Crystal & Space group & Functional & Calculated band gap [eV] \\
\hline
rhombohedral C3InLuN6 & R3, #146 & HSE06 & 3.8 \\